Relaxed structures from a DFT study of S on P's site at the In core of the 30° Shockley partial in InP (F-43m)

They can include metastable forms and reference structures, such as a clean host or a free molecule. Learned potentials proposed many of the starting structures, and made any amorphous part.

The defect in the dipole's cell (In288P287S, charge +1), relaxed in r2SCAN:
576
Lattice="22.3452 -20.4671 0.9988 21.172 20.4671 -0.9253 0 0 16.707" pbc="T T T"
P 13.006 9.792 -0.406
In 27.55 7.219 -0.258
P 27.516 9.773 -0.253
In 15.434 10.633 -0.275
In 29.907 10.641 -0.342
P 17.895 6.389 -0.228
P 25.149 6.371 -0.192
In 20.313 7.228 -0.193
P 20.284 9.782 -0.207
In 22.695 10.63 -0.204
P 15.467 13.195 -0.248
P 22.699 13.185 -0.162
In 17.891 14.042 -0.171
In 25.103 14.037 -0.198
P 17.967 16.6 -0.077
P 25.132 16.591 -0.113
In 20.39 17.468 -0.055
In 15.859 0.444 0.033
In 22.938 0.412 0.022
P 13.522 -0.479 0.14
In 27.995 -2.985 0.234
In 13.55 -3.032 0.293
P 30.529 -7.227 0.392
P 32.974 -3.74 0.369
In 11.178 -6.564 0.482
In 32.949 -6.322 0.484
P 11.227 -4.051 0.496
P 8.741 -7.288 0.626
In 6.347 -3.005 0.74
In 35.412 -2.927 0.85
P 6.396 -0.443 0.875
In 4.062 0.469 0.996
P 42.965 -0.44 1.102
In 40.571 0.421 1.169
P 4.409 3.004 1.247
P 35.615 -0.387 1.283
In 6.861 3.835 1.306
P 6.922 6.391 1.422
In 35.946 3.874 1.516
P 35.967 6.428 1.54
P 9.977 -0.638 1.633
In 9.36 7.208 1.617
In 31.107 7.312 1.634
P 11.893 2.923 1.718
P 33.526 3.149 1.677
P 31.141 9.836 1.746
In 11.795 10.675 1.664
In 14.302 3.828 1.844
P 14.244 6.385 1.763
P 28.766 6.376 1.842
P 16.654 9.788 1.824
In 26.303 10.631 1.835
In 28.816 3.811 1.873
P 21.523 6.376 1.903
In 16.669 7.23 1.851
In 23.931 7.224 1.891
P 23.901 9.779 1.883
In 19.073 10.633 1.88
P 19.092 13.191 1.92
P 26.304 13.184 1.876
In 21.505 14.045 1.936
P 31.267 -0.45 1.978
P 19.182 2.975 1.953
P 26.422 2.966 1.955
In 21.593 3.821 1.967
P 21.568 16.602 2.03
In 23.977 17.469 2.002
P 24.173 -0.443 2.109
In 12.245 0.413 2.143
In 19.345 0.426 2.133
In 26.572 0.409 2.069
P 16.945 -0.427 2.184
P 19.534 -17.484 2.298
In 21.941 -16.62 2.251
P 22.006 -14.061 2.336
In 24.423 -13.21 2.342
In 21.996 -6.392 2.339
P 21.927 -3.838 2.263
In 17.103 -2.979 2.299
In 24.341 -2.995 2.27
In 33.508 0.668 2.332
In 17.212 -13.189 2.397
P 24.445 -10.651 2.372
P 17.201 -10.638 2.425
In 19.614 -9.792 2.376
In 26.867 -9.806 2.417
P 19.583 -7.238 2.358
P 26.857 -7.247 2.385
In 14.755 -6.4 2.446
P 14.708 -3.846 2.409
P 29.233 -3.836 2.357
In 31.653 -2.953 2.395
In 12.384 -9.807 2.55
In 29.279 -6.396 2.46
In 9.963 -3.101 2.478
P 31.728 -10.683 2.562
P 12.358 -7.265 2.609
P 34.164 -7.216 2.6
In 7.529 -6.433 2.717
In 36.598 -6.396 2.827
P 7.56 -3.884 2.778
In 7.826 0.431 2.805
P 36.658 -3.834 2.92
In 39.108 -3.011 3.018
P 2.977 -0.439 3.103
P 39.374 -0.461 3.239
In 0.589 0.435 3.163
In 36.984 0.365 3.351
P 8.136 2.93 3.378
P 37.107 2.954 3.57
In 10.593 3.727 3.746
P 10.585 6.311 3.728
In 34.869 7.297 3.655
In 32.38 3.906 3.805
S 32.346 6.522 3.799
In 13.001 7.215 3.834
P 13.006 9.789 3.772
In 29.906 10.668 3.831
In 27.537 7.248 3.915
P 27.515 9.797 3.919
In 15.431 10.639 3.902
P 15.455 13.203 3.928
P 15.525 2.971 3.969
P 30.02 2.977 3.962
In 17.952 3.818 4.026
In 25.212 3.819 4.036
P 17.887 6.375 3.951
P 25.146 6.376 3.977
In 20.306 7.223 3.986
P 20.285 9.78 3.97
In 22.697 10.635 3.975
P 22.714 13.193 4.014
In 17.881 14.041 4.011
In 25.121 14.053 3.979
In 30.125 0.378 4.107
P 22.812 2.968 4.063
P 17.945 16.599 4.114
P 25.192 16.614 4.062
In 20.366 17.463 4.127
P 20.579 -0.439 4.207
P 27.733 -0.448 4.197
In 15.659 0.427 4.236
In 22.972 0.416 4.188
P 23.133 -17.474 4.338
In 25.554 -16.611 4.342
In 20.719 -2.991 4.346
In 18.329 -16.631 4.396
P 25.629 -14.055 4.435
In 20.8 -13.208 4.43
P 23.208 -7.242 4.436
In 18.378 -6.396 4.449
P 18.316 -3.843 4.38
P 25.565 -3.845 4.378
In 27.984 -2.995 4.42
P 13.22 -0.435 4.369
P 18.388 -14.067 4.473
In 28.054 -13.208 4.501
P 20.813 -10.649 4.463
P 28.092 -10.645 4.517
In 16.007 -9.799 4.525
In 23.23 -9.8 4.457
P 15.971 -7.251 4.518
In 25.629 -6.402 4.462
P 32.99 -3.728 4.543
In 13.476 -2.984 4.476
P 13.587 -10.65 4.62
In 30.52 -9.795 4.63
P 30.533 -7.221 4.568
In 11.114 -6.356 4.671
In 32.953 -6.314 4.659
P 11.058 -3.768 4.689
P 8.732 -7.253 4.797
In 6.434 -2.997 4.909
In 35.455 -2.97 5.021
P 6.741 -0.439 4.999
In 4.296 0.428 5.138
In 33.592 0.662 5.133
P 42.885 -0.444 5.293
In 40.496 0.425 5.373
P 4.447 2.982 5.413
P 35.834 -0.464 5.485
In 6.885 3.819 5.464
P 6.934 6.381 5.584
In 35.974 3.881 5.676
P 35.967 6.434 5.749
In 9.365 7.208 5.786
In 11.795 10.676 5.839
P 11.841 2.888 5.926
P 33.573 3.127 5.876
P 14.23 6.361 5.945
P 31.134 9.844 5.898
In 14.273 3.797 6.033
In 28.803 3.815 6.044
P 28.742 6.377 5.989
In 16.657 7.218 6.026
In 31.086 7.324 5.986
P 16.649 9.779 5.997
In 26.301 10.625 6.021
P 19.189 2.975 6.126
P 26.41 2.965 6.13
In 21.599 3.82 6.143
P 21.525 6.375 6.078
In 23.933 7.221 6.067
P 23.899 9.776 6.06
In 19.07 10.627 6.056
P 19.095 13.185 6.092
P 26.297 13.177 6.06
In 21.508 14.044 6.108
P 31.473 -0.377 6.182
P 21.575 16.602 6.194
In 23.984 17.478 6.159
P 16.967 -0.437 6.281
P 24.145 -0.448 6.301
In 19.361 0.425 6.268
In 26.534 0.409 6.273
In 21.927 -16.616 6.43
P 21.923 -3.84 6.449
P 19.516 -17.482 6.476
P 22 -14.058 6.513
In 24.416 -13.199 6.52
P 24.446 -10.641 6.548
P 19.58 -7.237 6.543
In 21.994 -6.395 6.521
P 14.709 -3.856 6.535
P 29.261 -3.813 6.53
In 17.102 -2.988 6.455
In 24.336 -2.998 6.452
In 17.212 -13.187 6.573
P 17.201 -10.636 6.612
In 19.614 -9.791 6.556
In 26.87 -9.796 6.597
P 26.867 -7.235 6.562
In 14.761 -6.408 6.607
In 29.292 -6.378 6.636
In 31.684 -2.908 6.57
In 12.102 0.404 6.564
P 31.729 -10.685 6.735
In 12.384 -9.816 6.716
P 12.36 -7.274 6.698
P 34.161 -7.217 6.776
In 7.523 -6.448 6.908
In 9.926 -3.101 6.918
In 36.595 -6.401 7.017
P 7.528 -3.904 7
P 36.647 -3.842 7.127
In 39.087 -2.996 7.208
P 3.008 -0.427 7.191
In 7.682 0.449 7.233
In 0.612 0.435 7.28
P 39.312 -0.443 7.462
In 36.922 0.447 7.608
P 8.091 2.967 7.581
P 9.932 -0.63 7.743
P 37.104 3.005 7.765
In 10.561 3.747 7.942
P 10.576 6.325 7.907
In 34.769 7.295 7.853
P 13.006 9.792 7.948
In 32.354 3.89 7.97
P 32.366 6.447 7.965
In 12.997 7.219 8.011
In 29.904 10.641 8.018
P 15.555 2.976 8.142
P 29.993 2.993 8.134
P 17.895 6.389 8.126
In 27.542 7.219 8.106
P 20.284 9.782 8.147
P 27.513 9.773 8.095
In 15.434 10.633 8.079
P 15.466 13.194 8.104
In 30.173 0.441 8.214
P 22.808 2.965 8.243
In 17.967 3.837 8.197
In 25.212 3.814 8.22
P 25.142 6.37 8.155
In 20.312 7.227 8.162
In 22.695 10.629 8.153
P 22.699 13.185 8.192
In 17.891 14.042 8.183
In 25.102 14.037 8.158
P 25.131 16.591 8.242
P 27.781 -0.439 8.344
P 17.966 16.6 8.278
In 20.389 17.469 8.3
P 20.532 -0.433 8.393
In 15.858 0.443 8.387
In 22.937 0.411 8.377
P 23.14 -17.475 8.503
In 25.563 -16.614 8.5
In 20.702 -2.985 8.524
P 13.521 -0.479 8.493
In 18.336 -16.621 8.583
P 25.632 -14.057 8.6
In 20.8 -13.205 8.608
P 20.817 -10.647 8.639
In 23.233 -9.798 8.636
P 23.215 -7.241 8.612
In 18.366 -6.387 8.629
In 25.634 -6.397 8.638
P 18.294 -3.832 8.559
P 25.575 -3.84 8.552
In 13.549 -3.033 8.647
In 27.995 -2.985 8.589
P 18.388 -14.06 8.652
In 28.061 -13.221 8.668
P 28.092 -10.656 8.691
In 15.994 -9.788 8.708
P 15.956 -7.234 8.701
P 30.529 -7.227 8.745
P 32.976 -3.74 8.722
P 13.579 -10.623 8.806
In 30.518 -9.802 8.804
In 11.178 -6.565 8.841
In 32.949 -6.322 8.837
P 11.227 -4.052 8.848
P 8.74 -7.288 8.971
In 6.346 -3.005 9.095
In 35.417 -2.93 9.204
P 6.396 -0.442 9.229
In 4.061 0.469 9.35
P 42.964 -0.44 9.456
In 40.57 0.422 9.523
P 35.621 -0.396 9.636
P 4.409 3.003 9.601
In 6.86 3.835 9.66
P 6.922 6.391 9.775
In 35.93 3.884 9.873
P 35.972 6.436 9.913
P 9.977 -0.639 9.986
P 33.525 3.124 10.047
In 9.36 7.208 9.971
In 11.795 10.674 10.018
P 11.893 2.923 10.071
P 14.245 6.385 10.117
In 31.14 7.289 10.065
P 31.133 9.832 10.085
In 14.303 3.829 10.197
In 28.818 3.82 10.247
P 28.762 6.382 10.181
In 16.67 7.23 10.205
In 23.935 7.222 10.247
P 16.654 9.788 10.178
P 23.905 9.778 10.236
In 19.073 10.633 10.235
In 26.309 10.626 10.195
P 26.306 13.181 10.229
P 31.264 -0.457 10.333
P 19.182 2.976 10.306
P 26.423 2.965 10.31
In 21.594 3.821 10.322
P 21.526 6.376 10.256
P 19.092 13.191 10.274
In 21.506 14.045 10.291
In 26.572 0.41 10.425
P 21.567 16.602 10.384
In 23.977 17.468 10.357
P 16.945 -0.426 10.538
P 24.172 -0.444 10.462
In 12.245 0.413 10.496
In 19.345 0.427 10.487
In 21.939 -16.62 10.604
P 21.927 -3.838 10.616
In 24.341 -2.995 10.624
P 19.532 -17.484 10.653
P 22.003 -14.061 10.687
In 24.421 -13.211 10.694
P 24.444 -10.652 10.725
In 19.614 -9.791 10.73
P 19.584 -7.237 10.711
P 26.856 -7.249 10.738
In 21.997 -6.392 10.693
P 29.232 -3.84 10.71
In 17.103 -2.978 10.652
In 31.652 -2.957 10.748
In 33.509 0.653 10.686
In 17.205 -13.19 10.753
P 17.204 -10.637 10.781
In 26.866 -9.808 10.77
In 14.755 -6.4 10.803
In 29.278 -6.398 10.814
P 14.708 -3.845 10.762
In 9.963 -3.102 10.831
P 31.727 -10.684 10.915
In 12.376 -9.812 10.927
P 12.358 -7.266 10.965
P 34.163 -7.217 10.953
In 7.533 -6.439 11.071
P 7.561 -3.889 11.13
In 36.598 -6.399 11.181
In 7.827 0.431 11.159
P 36.659 -3.839 11.274
In 39.107 -3.01 11.372
P 2.976 -0.44 11.457
In 0.588 0.435 11.517
P 39.372 -0.46 11.593
In 36.982 0.37 11.705
P 8.136 2.93 11.732
P 37.1 2.957 11.925
In 34.776 7.272 12.017
In 10.593 3.727 12.099
P 10.585 6.311 12.082
P 13.006 9.789 12.126
In 32.374 3.98 12.159
P 32.348 6.51 12.151
In 13.001 7.216 12.187
In 29.923 10.659 12.186
P 15.526 2.972 12.323
P 30.034 2.962 12.316
P 17.89 6.376 12.305
P 25.153 6.377 12.332
In 20.309 7.223 12.341
In 27.553 7.236 12.272
P 20.288 9.78 12.324
P 27.525 9.791 12.273
In 15.43 10.639 12.256
In 22.701 10.633 12.329
P 15.455 13.202 12.283
In 25.125 14.05 12.333
P 22.812 2.968 12.416
In 17.953 3.819 12.38
In 25.212 3.82 12.39
P 22.717 13.192 12.367
In 17.88 14.042 12.365
P 25.193 16.611 12.416
In 22.973 0.417 12.541
In 30.119 0.379 12.459
P 17.945 16.599 12.467
In 20.365 17.464 12.481
P 27.729 -0.455 12.55
P 20.58 -0.438 12.56
In 15.66 0.428 12.589
P 23.132 -17.474 12.691
In 18.321 -16.63 12.75
In 25.553 -16.612 12.696
P 18.318 -3.839 12.733
P 25.562 -3.848 12.731
In 20.72 -2.989 12.699
P 13.22 -0.433 12.722
P 18.39 -14.066 12.826
P 25.627 -14.055 12.788
In 20.799 -13.208 12.783
P 20.814 -10.649 12.816
In 23.229 -9.8 12.81
P 23.207 -7.243 12.789
In 18.381 -6.392 12.803
In 25.628 -6.404 12.816
In 13.476 -2.983 12.829
In 27.982 -2.999 12.773
In 28.053 -13.208 12.855
P 28.091 -10.646 12.871
In 16.006 -9.794 12.879
P 15.977 -7.245 12.872
P 30.533 -7.223 12.921
P 32.99 -3.73 12.896
P 13.605 -10.654 12.975
In 30.519 -9.796 12.983
In 11.114 -6.354 13.025
In 32.953 -6.315 13.012
P 11.059 -3.766 13.043
P 8.735 -7.258 13.151
In 6.436 -3.002 13.262
In 35.457 -2.974 13.374
P 6.741 -0.442 13.352
In 4.296 0.427 13.492
In 33.593 0.646 13.484
P 42.884 -0.444 13.647
In 40.494 0.426 13.727
P 35.84 -0.473 13.838
P 4.447 2.982 13.766
In 6.885 3.818 13.817
P 6.933 6.38 13.938
In 35.956 3.893 14.028
P 35.982 6.442 14.089
In 9.364 7.208 14.139
P 33.568 3.101 14.213
In 11.795 10.676 14.193
P 11.841 2.888 14.279
P 14.23 6.362 14.298
In 31.135 7.3 14.251
P 31.131 9.84 14.268
In 14.273 3.798 14.386
In 28.806 3.825 14.377
P 21.531 6.375 14.433
P 28.759 6.387 14.355
In 16.657 7.218 14.379
In 23.941 7.22 14.421
P 16.649 9.779 14.351
P 23.904 9.775 14.414
In 19.07 10.627 14.408
In 26.309 10.62 14.37
P 19.095 13.185 14.445
P 26.301 13.173 14.414
P 31.469 -0.385 14.533
P 19.189 2.976 14.48
P 26.414 2.966 14.482
In 21.6 3.821 14.496
In 21.508 14.044 14.46
P 21.576 16.602 14.548
In 23.984 17.478 14.512
P 16.967 -0.435 14.634
In 19.362 0.426 14.621
In 26.535 0.41 14.623
P 24.146 -0.448 14.655
P 19.514 -17.481 14.829
In 21.925 -16.616 14.784
P 21.924 -3.839 14.802
In 17.102 -2.986 14.808
In 24.337 -2.998 14.805
P 21.999 -14.058 14.867
In 17.213 -13.186 14.926
In 24.415 -13.199 14.874
P 24.446 -10.642 14.902
In 19.616 -9.79 14.909
P 19.582 -7.236 14.896
P 26.866 -7.237 14.915
In 21.995 -6.394 14.874
P 14.71 -3.854 14.888
P 29.258 -3.817 14.883
In 31.681 -2.912 14.922
In 12.103 0.405 14.918
P 17.206 -10.634 14.963
In 12.376 -9.817 15.049
In 26.869 -9.798 14.95
In 14.761 -6.407 14.957
In 29.29 -6.381 14.99
P 31.729 -10.685 15.089
P 12.361 -7.272 15.051
P 34.161 -7.217 15.13
In 7.528 -6.454 15.262
In 9.927 -3.1 15.272
In 36.594 -6.401 15.372
P 7.53 -3.908 15.354
P 36.645 -3.842 15.483
P 3.008 -0.428 15.545
In 39.086 -2.996 15.562
In 0.612 0.435 15.633
In 7.682 0.448 15.585
P 39.312 -0.443 15.817
P 8.091 2.966 15.934
In 36.921 0.448 15.958
P 9.933 -0.628 16.097
P 37.103 3.006 16.11
In 34.771 7.295 16.177
In 10.561 3.747 16.295
In 32.354 3.892 16.29
P 10.575 6.325 16.261
P 32.367 6.449 16.315
In 12.997 7.219 16.364
P 15.555 2.977 16.496
P 29.994 2.993 16.475
In 30.174 0.441 16.561
P 22.809 2.966 16.597
In 17.967 3.837 16.551
In 25.213 3.815 16.568
P 20.533 -0.433 16.746
P 27.781 -0.438 16.696
P 23.14 -17.475 16.855
In 18.337 -16.621 16.936
In 25.563 -16.614 16.853
P 18.294 -3.831 16.912
P 25.575 -3.839 16.906
In 20.702 -2.984 16.877
P 18.392 -14.06 17.006
P 25.632 -14.057 16.953
In 20.803 -13.204 16.964
In 28.061 -13.221 17.021
P 28.092 -10.656 17.045
P 20.818 -10.647 16.994
In 23.234 -9.798 16.99
P 23.215 -7.241 16.966
In 18.367 -6.386 16.981
In 25.634 -6.396 16.991
P 13.58 -10.622 17.145
In 15.995 -9.787 17.053
P 15.957 -7.234 17.052
In 30.518 -9.801 17.158
